First-principles data

| Compound | Space group | Method | Remark | Mixing energy relative to ZnSnAs2 and ZnSnP2 in the I-42d structure [meV atom⁻¹] |
|---|---|---|---|---|
| monoclinic ZnSnAsP | No. 9 | optB86b-vdW | doubtful: it includes the strain energy of another functional's geometry | 2.566 |
| monoclinic Zn2Sn2As3P | No. 5 | optB86b-vdW | doubtful: it includes the strain energy of another functional's geometry | 2.395 |